Simulation summary

At the rMS-RPBEl level, Pt3In2 (space group P63/mmc) shows a density of states within about 0.4 eV of the Fermi level of 0.229 states/eV per atom.

According to WC, a (100)-oriented surface of ordered InP0.2As0.8 (space group No. 44) (4.3 Å film) has an electron affinity of 3.44 eV.

According to DFT-HSE06, a neutral vacancy on the Si sublattice (next to 2 Ge, 1 Si and 1 Sn) in Sn3Ge4Si5 (space group No. 1) (24-atom cell, from the pure elements) (remark: doubtful: it includes the strain energy of another functional's geometry) has a formation energy of 2.25 eV.

According to DFT-r2SCAN, a neutral Se-on-Au antisite in Au3TaSe4 (space group No. 215) (32-atom cell, from the pure elements) has a formation energy of 2.90 eV.

According to DFT (LDA), a (100) film of W3MoC4 (about 7 Å thick ({11-20} on the underlying hexagonal axes), with Nb for the outermost Mo) has a calculated band gap of 0.00 eV.

According to AM05+U, Ni replacing Zn in ZnO (space group No. 108) (1 in 16) has a net spin moment of the cell of 2.001 μB and a largest spin moment on one atom of 1.790 μB.

At the DFT-HSE06 level, Ge substituting for P in AgCuPS4 (space group I-4) (1 in 5) shows a density of states within about 0.4 eV of the Fermi level of 0.500 states/eV per atom.

At the DFT-r2SCAN level, Zn5In2TeSe7 (space group No. 8) shows a hole mass (harmonic mean over directions) of 0.385 m_e and an energy of mixing from Zn5In2Se8 and Zn5In2Te8 in the I-4m2 structure of 9.717 meV/atom.

According to MACE-MPA-0 (machine-learned potential), In replacing Sn in La6SnBi (space group No. 123) (1 in 4) has a substitution energy of 0.79 eV.

According to r2SCAN+D3(BJ)-ATM, a (11-20)-oriented surface of Ti3InS6 (space group No. 148) (11.6 Å film) has a calculated band gap of 0.00 eV.

At the r2SCAN+D3(BJ)-ATM+SOC level, a (0001)-oriented surface of Ni3Ti-type TiPt3 (6.7 Å film) shows a surface energy of 2.24 J/m².

At the DFT (LDA) level, Sc replacing Zn (site 2 of 2) in Zn3Ta2O8 (space group No. 15) (1 in 6) shows a net spin moment of the cell of 0.958 μB and a largest spin moment on one atom of 0.323 μB.

According to MACE-MPA-0 (machine-learned potential), Mg4FeRh5 (space group No. 123) (remark: without LO-TO splitting) has a highest zone-center phonon frequency of 287 cm⁻¹.

According to DFT-r2SCAN, the (001) surface of MnCoPt2Ni2 (space group P2/m) (12.7 Å film) has a net magnetic moment of 1.35 μB per atom.

According to DFT-HSE06, BaAuZn2Si (space group No. 107) (remark: doubtful: it includes the strain energy of another functional's geometry) has a formation energy of -0.41 eV per atom.

At the DFT-r2SCAN level, a (100)-oriented surface of Ti2Al (space group No. 62) (10.2 Å film) shows a density of states within about 0.2 eV of the Fermi level of 0.987 states/eV per atom.

According to r2SCAN+SOC, a (10-10)-oriented surface of Hf6PtSe2 (space group No. 189) (19.2 Å film) (remark: doubtful: it includes the strain energy of another functional's geometry) has a surface energy of 1.21 J/m².

At the DFT-r2SCAN level, a (110)-oriented surface of VPd2Ag (space group No. 123) (7.8 Å film) shows a work function of 4.50 eV.

At the DFT-r2SCAN level, a neutral Mn-on-Ni antisite in Bi2MnNiO6 (space group P21/c) (40-atom cell, from the pure elements) shows a formation energy of -1.78 eV.

According to vdW-DF3-opt2, a (100)-oriented surface of KBa2BiO5 (space group No. 71) (8.6 Å film) has an electron affinity of 2.83 eV.

According to DFT-PBEsol, LuScO3 (space group P63/mmc) has a static dielectric constant of 23.0.

According to DFT-HSE06, the (100) surface of YMnFeGe2 (space group I-4m2) (5.8 Å film) has a work function of 3.83 eV.

At the r2SCAN+rVV10 level, a neutral Cu interstitial defect in MnGeCl4 (space group No. 12) (36-atom cell, from the pure elements) shows a formation energy of 2.62 eV.

According to HISS+SOC, an isolated sheet of HfP2O6F2 (space group No. 164) (3 layers) has a calculated smallest direct gap of 7.851 eV.